Computed values

C4H4I2 (P-1) / CCSD(T) on pairs of molecules (with Hartree-Fock, MP2 and D4 for the rest) / coupled-cluster CCSD(T) lattice energy E_latt 86.1 kJ mol⁻¹
GeBr2F2 (C2/c) / CCSD(T) on pairs of molecules (with Hartree-Fock, MP2 and D4 for the rest) / coupled-cluster CCSD(T) lattice energy E_latt 49.5 kJ mol⁻¹